Calculated properties

Within rSCAN, HfNiSi2 (Pmn21) is found to have a computed band gap of 0.00 eV.